Ta2Mo2BP [P-6] was studied in DFT (r2SCAN), where its energy of formation equals -0.62 eV/atom. Within r²SCAN+rVV10, CsLiSc2S4 [R-3m] is found to have an energy of formation of -2.02 eV/atom. CaHf(BO3)2 [P63/m] was studied in DFT (r2SCAN), where its energy of formation equals -3.18 eV/atom. MoSi2N4 [P63/mmc] (treated as non-magnetic) was studied in DFT (r2SCAN), where its energy of formation equals -1.10 eV/atom. Within r²SCAN+U, Li2FeO3 (lithium iron oxide) [Cc] is found to have an energy of formation of -1.85 eV/atom. LiAgIn2S4 (lithium silver indium sulfide) [Pc] was studied in r²SCAN+rVV10, where its energy of formation equals -0.84 eV/atom. Within r²SCANh, YAc2O4(N3) [Cmmm] is found to have an energy of formation of -2.40 eV/atom. Within r²SCAN+U, Ba3Fe2O7 (barium iron oxide) [Cmce] is found to have an energy of formation of -2.33 eV/atom. Ti4TcSi3 (titanium technetium silicide) [I4/mcm] was studied in DFT (r2SCAN), where its energy of formation equals -0.79 eV/atom. LiB2F7 [C2/m] was studied in DFT (r2SCAN), where its energy of formation equals -3.10 eV/atom. Within r²SCAN+rVV10, KFe4Se4 (potassium iron selenide) [Amm2] is found to have an energy of formation of -0.58 eV/atom. Within r²SCAN+rVV10, NaBiTi2O6 (sodium bismuth titanium oxide) [P4mm] is found to have an energy of formation of -2.65 eV/atom. Within DFT (r2SCAN), RbMnCrSe2 (rubidium manganese chromium selenide) [P3m1] is found to have an energy of formation of -0.92 eV/atom. BiCoO3 (bismuth cobalt oxide) [Pnma] was studied in r²SCAN+U, where its energy of formation equals -1.21 eV/atom. B2O3 [P3121] was studied in r²SCAN+rVV10, where its energy of formation equals -2.51 eV/atom. When B2O3 (hexagonal, P3121) is measured, the formation enthalpy is -1273.5 kJ/mol (298 K). Within DFT (r2SCAN), Ta3Ni4IrPt2 [C2/m] is found to have an energy of formation of -0.52 eV/atom. Within r²SCAN+rVV10, KGd2CuS4 [Cmcm] is found to have an energy of formation of -1.91 eV/atom. CdPbPo2 [P212121] was studied in r²SCAN+rVV10, where its energy of formation equals -0.26 eV/atom. Within r²SCAN+rVV10, AgAuS (silver gold sulfide) [Pbcm] is found to have an energy of formation of -0.08 eV/atom. Tm2Te4O11 [C2/c] was studied in r²SCAN+rVV10, where its energy of formation equals -2.09 eV/atom. CsYHgTe3 [Cmcm] was studied in HSEsol, where its energy of formation equals -1.19 eV/atom. intermetallic Ba3Hg2Cd6Zn4 [I4/mmm] was studied in DFT (PBEsol), where its energy of formation equals -0.28 eV/atom. Ag3IrO4 (silver iridium oxide) [P-1] was studied in DFT (r2SCAN), where its energy of formation equals -0.42 eV/atom. Within DFT (r2SCAN), NaTiF4 [Pbcn] is found to have an energy of formation of -3.47 eV/atom.